α-cristobalite SiO2(101) with a single-silanol density of 4.9 nm⁻², reaction Si-O-H* + GaMe3 → Si-O-GaMe2* + CH4 (next cycle's ligand exchange; following O-H* + SiCl4 → O-SiCl3* + HCl and then O-SiCl3* + H2O → O-SiCl2(OH)* + HCl and then O-SiCl2(OH)* + H2O → O-SiCl(OH)2* + HCl and then O-SiCl(OH)2* + H2O → O-Si(OH)3* + HCl; the grafted Si is bonded to one O of the surface), 1.63 nm² cell; HSE06-D3(BJ)//r2SCAN+rVV10 (remark: r2SCAN+rVV10 missed its lab check on barriers); activation barrier (from the adsorbed state): 0.80 eV; transition-state energy (relative to the separated reactants): -0.05 eV; reverse barrier (from the adsorbed products): 1.52 eV; overall barrier (largest rise from any state to a later one, desorption included): 0.80 eV
β-phase Si3N4 (0001) surface functionalized with OH at 6.0 groups/nm² and NH at 6.0 groups/nm², etch step (*N)2(*NH)Si(OH) + H2O(g) + H2O(g) → (*N)2Si(OH)2···*NH2 + H2O(g) (H2O adding across the Si-N back bond (to *NH), with a second H2O as the proton's relay), 1.50 nm² cell; HSE06-D3(BJ)//r2SCAN+rVV10 (remark: r2SCAN+rVV10 missed its lab check on barriers; a higher saddle may lie on the way; the surface is metastable, as it has a lower form); activation barrier (from the adsorbed state): 2.98 eV; transition-state energy (relative to the separated reactants): 1.77 eV; reverse barrier (from the adsorbed products): 1.22 eV
clean In2O3(111) slab with the bixbyite structure, ligand transfer O* + SiF4 → O-SiF3* + F*, which hands F to a top In atom (originally bonded to 5 O), 1.78 nm² cell; r2SCAN+rVV10 (remark: not checked against measurements; a higher saddle may lie on the way; the ligand ends on another atom; the saddle covers only a later part of the step); activation barrier (from the adsorbed state): 0.53 eV; transition-state energy (relative to the separated reactants): -0.83 eV
otherwise H-covered diamond(110), reaction NH2* → NH* + H* (decomposition of an adsorbed fragment; the group's H moves to a surface C atom that is bonded to its site) at two bonded surface atoms (C-NH2 and bare C), 1.07 nm² cell; rev-vdW-DF2//r2SCAN+rVV10 (remark: r2SCAN+rVV10 missed its lab check on barriers); activation barrier: 1.56 eV; reverse barrier: 1.57 eV
otherwise clean InN(10-10), reaction H2(g) + C2H5* → H* + C2H6(g) (exchange with a surface group; the molecule's H atom bonds to the surface group's C atom, and the rest of the molecule stays on the surface) at a surface In atom, a neighbouring N bears H, 1.61 nm² cell; r2SCAN+rVV10 (remark: not checked against measurements); activation barrier (from the adsorbed state): 1.09 eV; transition-state energy (relative to the separated reactants): 0.93 eV; reverse barrier (from the adsorbed products): 1.16 eV; overall barrier (largest rise from any state to a later one, desorption included): 1.09 eV
Ge(100)(2×1) with two H atoms per dimer (one on each Ge), etch step (*Ge)2(*GeH)Ge(OH) + HF(g) → (*Ge)(*GeH)GeF(OH) + *GeH (HF breaking the Ge-Ge back bond), 1.28 nm² cell; RPBE//r2SCAN+rVV10 (remark: r2SCAN+rVV10 missed its lab check on barriers); activation barrier (from the adsorbed state): 1.78 eV; transition-state energy (relative to the separated reactants): 1.47 eV; reverse barrier: 1.03 eV
AlN(10-10), with one NH2 on each top Al and one H on each top N, reaction N-AlMeCl* + H → N-AlMe* + HCl (ligand's removal by a hydrogen atom; following N-H* + AlMe2Cl → N-AlMeCl* + CH4; the grafted Al is bonded to one N and one NH2 of the surface), 0.93 nm² cell; rev-vdW-DF2//r2SCAN+rVV10 (remark: not checked against measurements; a lower path may exist; no saddle was found); activation barrier (from the adsorbed state): 0.83 eV
Si(100)-(2×1) passivated with one F per dimer atom (two per dimer), etch step F(g) → F (on its neighbour Si), with the surface's Si-Si parted (the first reaction of F• near the Ge-Si back bond of (*Si)2(*SiF)GeF; Ge in place of the reacting Si atom), 1.18 nm² cell; r2SCAN+rVV10 (remark: this method missed its lab check on barriers; another bond may react more easily; no saddle was found; semilocal DFT tends to lower or remove radicals' barriers); activation barrier (from the start of the path): 0.00 eV
GaN(0001):OH/H2O (3:1 over the surface Ga atoms), reaction O-H* + TiCl4 → O-TiCl3* + HCl (first ligand exchange), 1.05 nm² cell; RPBE//r2SCAN+rVV10 (remark: r2SCAN+rVV10 missed its lab check on barriers; a higher saddle may lie on the way; other bonds change too; the polar slab has an unscreened field; the saddle may be that of another motion); activation barrier (from the adsorbed state): 1.11 eV; transition-state energy (relative to the separated reactants): 1.23 eV; reverse barrier (largest rise from a minimum to a saddle): 1.15 eV; overall barrier (largest rise from any state to a later one, desorption included): 1.23 eV
a-Si:H supercell of composition H12Si108 (hydrogen atomic fraction 10%), reaction Si-H + NH3 → Si-NH2 + H2 of one molecule with one Si-H bond, at one 1.5 Å bond picked for a low transition state, with the attacked Si bonded to H at 1.50, Si at 2.35, Si at 2.36 and Si at 2.38 Å, and the leaving H to 1 Si; r2SCAN+rVV10 (remark: barely checked against measurements; a learned potential made the glass; other bonds change too; probably about 0.2 eV too low, to judge by coupled cluster on molecules; the highest of 2 saddles; includes the molecule's move from another atom, where it may react more easily); activation barrier (from the molecule's lowest state beside the bond): 1.96 eV
a-CaMgSi2O6, reaction Si-O + HF → Si-F + H-O of one molecule with one Si-O bond, at the bond with the lowest transition state found; r2SCAN+rVV10 (remark: barely checked against measurements; a learned potential made the glass; probably about 0.2 eV too low, to judge by coupled cluster on molecules; the search is unsure in glasses with a metal; the molecule may have easier ways to react; the attacked bond doesn't fully break; includes the molecule's move from another atom, where it may react more easily); activation barrier (from the molecule's lowest state beside the bond): 0.10 eV
(100) LiF surface, ligand transfer F* + SiHCl(CH3)2 → Cl* + SiHF(CH3)2, which hands Cl to a top Li atom (originally bonded to 5 F), 1.18 nm² cell; ωB97M-V//r2SCAN+rVV10 (remark: r2SCAN+rVV10 missed its lab check on barriers; the saddle covers only part of the step); activation barrier (from the adsorbed state): 0.97 eV; transition-state energy (relative to the separated reactants): 0.60 eV; reverse barrier (from the adsorbed products): 0.14 eV
hydroxylated monoclinic HfO2(001), with 7.6 bridging OH per nm², reaction O-H* + AlEt3 → O-AlEt2* + C2H6 (first ligand exchange), 1.06 nm² cell; rev-vdW-DF2//r2SCAN+rVV10 (remark: r2SCAN+rVV10 missed its lab check on barriers); activation barrier (from the adsorbed state): 0.23 eV; transition-state energy (relative to the separated reactants): -1.42 eV; reverse barrier (from the adsorbed products): 1.02 eV; overall barrier (largest rise from any state to a later one, desorption included): 0.23 eV
β-phase Ga2O3(010) surface after hydroxylation, with areal densities of 5.8 nm⁻² for terminal OH and 5.8 nm⁻² for bridging OH, reaction O-H* + Ti(NMe2)4 → O-Ti(NMe2)3* + HNMe2 (first ligand exchange), 1.37 nm² cell; rev-vdW-DF2//r2SCAN+rVV10 (remark: r2SCAN+rVV10 missed its lab check on barriers; a lower path may exist); activation barrier (from the adsorbed state): 0.07 eV; transition-state energy (relative to the separated reactants): -0.86 eV; reverse barrier (from the adsorbed products): 0.71 eV; overall barrier (largest rise from any state to a later one, desorption included): 0.39 eV
amorphous Si2N2O surface with 1.7 NH2/nm², 3.4 OH/nm² and 3.4 NH/nm², etch step (*N)(*O)2SiF + HF(g) → (*O)2SiF2 + *NH (HF breaking the Si-N back bond), at the Si that starts bonded to F at 1.59, O at 1.62, O at 1.62 and N at 1.70 Å, whose 1.70 Å bond breaks, 1.18 nm² cell; RPBE//r2SCAN+rVV10 (remark: r2SCAN+rVV10 missed its lab check on barriers; its edge-sharing tetrahedra may be unusually reactive; one patch of a glass that a learned potential made; one site of one small amorphous model; the surface is metastable, as it has a lower form); activation barrier (from the adsorbed state): 1.57 eV; transition-state energy (relative to the separated reactants): 1.09 eV; reverse barrier (from an intermediate): 1.41 eV
Si44O66 model of amorphous SiOₓ with x = 1.5, reaction Si-O + NH3 → Si-NH2 + H-O of one molecule with one Si-O bond, at one 1.61 Å bond picked as typical, with the attacked Si bonded to 4 O, and the leaving O to 2 Si at an angle of 165° to the bond; PBE0-D3(BJ) on r2SCAN+rVV10 geometries (remark: barely checked against measurements; the glass is a bond-switching model; other bonds change too; probably about 0.2 eV too low, to judge by coupled cluster on molecules; includes the molecule's move from another atom, where it may react more easily); activation barrier (from the molecule's lowest state beside the bond): 2.58 eV
Ge(110) surface with its remaining dangling bonds terminated by H, reaction F* + H* → HF(g) (recombinative desorption) at two top atoms that face each other across a trough (Ge-F and Sn-H), 1.36 nm² cell; r2SCAN+rVV10 (remark: this method missed its lab check on barriers); activation barrier: 1.18 eV; reverse barrier (from the adsorbed products): 0.02 eV; overall barrier (largest rise from any state to a later one, desorption included): 1.77 eV
amorphous La2Si2O7, reaction Si-O + H2 → Si-H + H-O of one molecule with one Si-O bond, mean over 3 typical bonds; r2SCAN+rVV10 (remark: barely checked against measurements; a learned potential made the glass; probably about 0.2 eV too low, to judge by coupled cluster on molecules; the search is unsure in glasses with a metal; at some sites the attacked bond doesn't fully break; includes the molecule's move from another atom, where it may react more easily); activation barrier (from the molecule's lowest state beside the bond): 2.05 eV
a-SrTiO3, reaction Ti-O + H2 → Ti-H + H-O of one molecule with one Ti-O bond, at the bond with the lowest transition state found; PBE0-D3(BJ) on r2SCAN+rVV10 geometries (remark: barely checked against measurements; a learned potential made the glass; probably about 0.2 eV too low, to judge by coupled cluster on molecules; the search is unsure in glasses with a metal; reducing the cations instead may be far more favourable; the attacked bond doesn't fully break; includes the molecule's move from another atom, where it may react more easily); activation barrier (from the molecule's lowest state beside the bond): 0.43 eV
(110) face of GaAs with no preadsorbed species, etch step CHF3(g) → CHF2 (on 1 As) + F (on 1 Ga) (CHF3 breaking its C-F bond), 1.35 nm² cell; rev-vdW-DF2//r2SCAN+rVV10 (remark: not checked against measurements); activation barrier (from the adsorbed state): 1.23 eV; transition-state energy (relative to the separated reactants): 1.01 eV; reverse barrier: 1.63 eV; overall barrier (largest rise from any state to a later one): 1.23 eV
α-Al2O3(0001) hydroxylated to 15.3 bridging OH/nm², reaction O-H* + TiI4 → O-TiI3* + HI (first ligand exchange), 1.37 nm² cell; rev-vdW-DF2//r2SCAN+rVV10 (remark: r2SCAN+rVV10 missed its lab check on barriers; a higher saddle may lie on the way); activation barrier (from the adsorbed state): 1.41 eV; transition-state energy (relative to the separated reactants): -0.14 eV; reverse barrier (from an intermediate): 1.33 eV; overall barrier (largest rise from any state to a later one, desorption included): 1.41 eV
clean InAs(001)-β2(2×4), reaction Al(CH3)3(g) → Al(CH3)2* + CH3* (dissociative adsorption; Al(CH3)2 goes to the As atom and CH3 to the In atom) at a threefold atom at the trench's edge and the dimer atom that it bears (bare In and bare As), 2.96 nm² cell; HSE06-D3(BJ)//r2SCAN+rVV10 (remark: r2SCAN+rVV10 missed its lab check on barriers); activation barrier (from the adsorbed state): 0.08 eV; transition-state energy (relative to the separated reactants): -1.06 eV; reverse barrier: 0.04 eV
otherwise clean Si(001)-2×1, with its top three layers of Ge, reaction Cl* + H* → HCl(g) (recombinative desorption) at the two atoms of one dimer (Ge-Cl and Ge-H), 2.36 nm² cell; RPBE//r2SCAN+rVV10 (remark: r2SCAN+rVV10 missed its lab check on barriers); activation barrier: 1.44 eV; reverse barrier (from the adsorbed products): 0.17 eV; overall barrier (largest rise from any state to a later one, desorption included): 1.44 eV
zb-ZnS(110), bare, etch step COF2(g) → COF (on 1 S) + F (on 1 Zn) (COF2 breaking its C-F bond), 1.22 nm² cell; rev-vdW-DF2//r2SCAN+rVV10 (remark: not checked against measurements; a lower path may exist); activation barrier (from the adsorbed state): 0.92 eV; transition-state energy (relative to the separated reactants): 0.51 eV; reverse barrier: 0.50 eV; overall barrier (largest rise from any state to a later one): 0.92 eV
bare GaP(110), etch step *PH + HF(g) → F (on 1 Ga) + *PH-H (HF splitting its H-F bond; once the site has reacted with 1 HF), 1.25 nm² cell; r2SCAN+rVV10 (remark: not checked against measurements; a higher saddle may lie on the way); activation barrier (from the adsorbed state): 1.32 eV; transition-state energy (relative to the separated reactants): 0.25 eV; reverse barrier: 0.28 eV
unpassivated clean InSb(110) surface, reaction H2S(g) → SH* + H* (dissociative adsorption; SH goes to the In atom and H to the Sb atom) at two bonded surface atoms (bare In and bare Sb), 1.80 nm² cell; RPBE//r2SCAN+rVV10 (remark: r2SCAN+rVV10 missed its lab check on barriers); activation barrier (from the adsorbed state): 0.96 eV; transition-state energy (relative to the separated reactants): 0.76 eV; reverse barrier: 0.57 eV